compound, system, method, remark, result
aqueous oxidation of the Si-Si bond of SiH(OSiH3)2-SiH3 (a cluster model of silicon's native oxide) by H2SO5, "1 mol dm⁻³ preassociated etchant, 3 further water molecules treated explicitly, oxidation in one elementary step", LC-ωPBE-D3(BJ)/SMD//B3LYP-D4, this method missed its lab check, "Gibbs free energy of activation ΔG‡ at 25 °C for the greatest climb from the reactants or any previously reached minimum 96.2 kJ mol⁻¹; log₁₀(k_TST/s⁻¹) per bond (25 °C, [preassociated etchant] = 1 M) -4.1"
the aqueous cleavage of the Si-N bond of Si(CH3)3-NHSiH3 (a cluster model of SiCN) by OH⁻ with N(CH3)4⁺, "3 further explicit waters, etchant at 1 mol/L, its parts already together, associative path", LC-ωPBE-D3(BJ)/SMD//B3LYP-D4, this method missed its lab check; ωB97M-V's Si-N barriers are far below those from measured etch rates, "Gibbs free energy of activation ΔG‡ at 25 °C for the greatest climb from the reactants or any previously reached minimum 97.0 kJ mol⁻¹; log₁₀(k_TST/s⁻¹) per bond (25 °C, [preassociated etchant] = 1 M) -4.2"
the aqueous oxidation of the Ga-As bond of Ga(OH)2(H2O)-AsH2 (a cluster model of GaAs) by HO2⁻, "3 further explicit waters, etchant at 1 mol/L, an alternative to the lowest path found, multistep oxidation", r2SCAN-D4/SMD//B3LYP-D4, "this method missed its lab check; the metal has fewer neighbors than in many solids, so may react far more easily than its film; the metal may hold too few waters; ωB97M-V's barriers on metals are below measured ones", Gibbs free energy of activation ΔG‡ at 25 °C for the greatest climb from the reactants or any previously reached minimum 55.9 kJ mol⁻¹
hydrolysis of the Si–O bond in the SiO₂ cluster model SiF₃-OSiH₃ by H2O in aqueous solution, "pure water, 4 explicit water molecules added, associative alternative to the lowest pathway identified", r2SCAN-D4/SMD//B3LYP-D4, this method missed its lab check, Gibbs free energy of activation ΔG‡ at 25 °C for the greatest climb from the reactants or any previously reached minimum 30.3 kJ mol⁻¹
Ge-Ge bond cleavage by HF in the germanium cluster model Ge(GeH₃)(OH)F-GeH₃ in water, "3 added explicit waters, c(etchant) = 1 mol/L, associative path instead of the lowest path located", PBE0-D3(BJ)/SMD//B3LYP-D4, this method missed its lab check; ωB97M-V's barriers for Ge and SiGe are far above those from measured etch rates, Gibbs free energy of activation ΔG‡ at 25 °C for the greatest climb from the reactants or any previously reached minimum 141.6 kJ mol⁻¹
Si–N bond cleavage in SiF₃-NHBH₂ (a cluster model of SiBN) by OH⁻ in aqueous solution, "3 extra explicit H2O, [etchant] = 1 M, associative pathway", DLPNO-CCSD(T)/CBS//B3LYP-D4 plus ωB97M-V/SMD solvation, this method missed its lab check; ωB97M-V's Si-N barriers are far below those from measured etch rates, Gibbs free energy of activation ΔG‡ at 25 °C for the greatest climb from the reactants or any previously reached minimum 100.4 kJ mol⁻¹; log10 of the Eyring rate constant per bond (s⁻¹) at 25 °C and 1 M etchant -4.8
reaction of H₂PO₄⁻(aq) with the low-k SiOCH model cluster Si(OSiH₃)(CH₃)₂-OSiH₃ that cleaves the Si–O bond, "3 extra explicit H2O, [etchant] = 1 M, associative pathway", PBE0-D3(BJ)/SMD//B3LYP-D4, this method missed its lab check, Gibbs free energy of activation ΔG‡ at 25 °C for the greatest climb from the reactants or any previously reached minimum 83.7 kJ mol⁻¹; log10 of the Eyring rate constant per bond (s⁻¹) at 25 °C and 1 M etchant -1.9
OH⁻ attack in water that cleaves the Ge–O bond of Ge(OH)₃-OSiH₃ (a molecular model of SiGe oxide), "2 extra explicit H2O, [etchant] = 1 M, associative pathway", LC-ωPBE-D3(BJ)/SMD//B3LYP-D4, this method missed its lab check, Gibbs free energy of activation ΔG‡ at 25 °C for the greatest climb from the reactants or any previously reached minimum 38.3 kJ mol⁻¹; log10 of the Eyring rate constant per bond (s⁻¹) at 25 °C and 1 M etchant 6.1
F⁻-induced Si–O bond scission in the SiO₂ model cluster SiF₃-OSi(OH)₃ in water, "6 added explicit waters, c(etchant) = 1 mol/L, associative path instead of the lowest path located", PBE0-D3(BJ)/SMD//B3LYP-D4, this method missed its lab check, Gibbs free energy of activation ΔG‡ at 25 °C for the greatest climb from the reactants or any previously reached minimum 36.2 kJ mol⁻¹
aqueous cleavage of the Si-N bond of Si(SiH3)3-NHSiH3 (a cluster model of silicon-rich nitride) by acid hydrolysis with H3O⁺, "3 extra explicit H2O, [etchant] = 1 M, associative pathway", r2SCAN-D4/SMD//B3LYP-D4, "this method missed its lab check; rough, as its top isn't a saddle; ωB97M-V's Si-N barriers are far below those from measured etch rates", Gibbs free energy of activation ΔG‡ at 25 °C for the greatest climb from the reactants or any previously reached minimum 51.5 kJ mol⁻¹; log10 of the Eyring rate constant per bond (s⁻¹) at 25 °C and 1 M etchant 3.8
HF₂⁻-mediated Ge–Si bond breaking with NH₄⁺ participation in the SiGe model compound GeH₂(OH)-SiH₃ in water, "1 M pre-complexed etchant, +3 explicit H2O, associative route, alternative to the lowest route found", PBE0-D3(BJ)/SMD//B3LYP-D4, "this method missed its lab check; rough, as a constrained structure stands in for a saddle; ωB97M-V's barriers for Ge and SiGe are far above those from measured etch rates", Gibbs free energy of activation ΔG‡ at 25 °C for the greatest climb from the reactants or any previously reached minimum 147.0 kJ mol⁻¹
Si-O bond-breaking step in wet etching of low-k OSG (modeled by the Si(CH₃)(OH)₂-OSiH₃ cluster) by aqueous F⁻, "with 1 more explicit water and 1 M etchant, adduct-forming associative path", r2SCAN-D4/SMD//B3LYP-D4, this method missed its lab check; with so few waters the barrier may be far off, Gibbs free energy of activation ΔG‡ at 25 °C for the greatest climb from the reactants or any previously reached minimum 41.9 kJ mol⁻¹; log10 of the Eyring rate constant per bond (s⁻¹) at 25 °C and 1 M etchant 5.5
aqueous Si–N cleavage of the Si(OH)₃-NH₂ cluster model of SiN_x with water as the reactant and HF as the promoter, "3 added explicit waters, c(etchant) = 1 mol/L, associative path instead of the lowest path located", ωB97M-V/C-PCM//B3LYP-D4, this method missed its lab check; ωB97M-V's Si-N barriers are far below those from measured etch rates, Gibbs free energy of activation ΔG‡ at 25 °C for the greatest climb from the reactants or any previously reached minimum 14.2 kJ mol⁻¹
"aqueous-phase Hf–O bond scission in the cluster model Hf(OH)₃–OZr(OH)₃ of doped or mixed HfO₂, etchant HF₂⁻", "plus 3 explicit H2O, etchant conc. 1 M, route beginning with attachment of the incoming group to the metal", r2SCAN-D4/SMD//B3LYP-D4, "this method missed its lab check; the metal has fewer neighbors than in many solids, so may react far more easily than its film; the metal may hold too few waters; ωB97M-V's barriers on metals are below measured ones; forms with a further bridge, which can be much lower, were left out", Gibbs free energy of activation ΔG‡ at 25 °C for the greatest climb from the reactants or any previously reached minimum 48.8 kJ mol⁻¹; log10 of the Eyring rate constant per bond (s⁻¹) at 25 °C and 1 M etchant 4.2
H₃O⁺-mediated Si–N hydrolysis in the SiN_x cluster model Si(NH₂)₂(OH)-NHSiH₃ in aqueous acid, "with 1 more explicit water and 1 M etchant, adduct-forming associative path", r2SCAN-D4/SMD//B3LYP-D4, "this method missed its lab check; probably overstates the barrier, as another protonated group would leave first; with so few waters the barrier may be far off; ωB97M-V's Si-N barriers are far below those from measured etch rates", Gibbs free energy of activation ΔG‡ at 25 °C for the greatest climb from the reactants or any previously reached minimum 83.6 kJ mol⁻¹; log10 of the Eyring rate constant per bond (s⁻¹) at 25 °C and 1 M etchant -1.8
Si–N bond cleavage in the silicon nitride cluster model Si(NH₂)(OH)₂-NHSiH₃ by HF with H₃PO₄ in aqueous solution, "3 additional explicit water molecules, 1 M preassociated etchant, associative pathway", ωB97M-V/SMD//B3LYP-D4, "this method missed its lab check; probably overstates the barrier, as another protonated group would leave first; ωB97M-V's Si-N barriers are far below those from measured etch rates", "Gibbs free energy of activation ΔG‡ at 25 °C for the greatest climb from the reactants or any previously reached minimum 55.7 kJ mol⁻¹; log₁₀(k_TST/s⁻¹) per bond (25 °C, [preassociated etchant] = 1 M) 3.0"